Calculated properties

HSE predicts that Cs2MnVS4 in Fddd has a calculated least direct gap of 2.25 eV. r2SCAN+rVV10 gives Fr2RbTlBr6 in Fm-3m a calculated least direct gap of 2.06 eV, a calculated band gap with spin-orbit coupling of 1.98 eV and a calculated least direct gap with spin-orbit coupling of 1.98 eV. r²SCAN predicts that Fr2RbLaF6 in Fm-3m, no. 225 has a calculated least direct gap of 6.26 eV, a calculated band gap with spin-orbit coupling of 6.16 eV and a calculated least direct gap with spin-orbit coupling of 6.16 eV. HSE predicts that MgMn2(PO4)2 in P1, no. 1 has a calculated least direct gap of 4.94 eV. HSE gives Sr6Si2NF in Fm-3m, no. 225 a calculated least direct gap of 0.38 eV, a calculated band gap with spin-orbit coupling of 0.37 eV and a calculated least direct gap with spin-orbit coupling of 0.37 eV. HSE gives Ba3Zr2VO9 in C2/m, no. 12 a calculated least direct gap of 2.72 eV. HSE predicts that jamesonite Pb4FeSb6S14 has a calculated least direct gap of 1.99 eV. HSE predicts that CsTmCoS3 in Cmcm (remark: 4f levels left out) has a calculated least direct gap of 2.54 eV.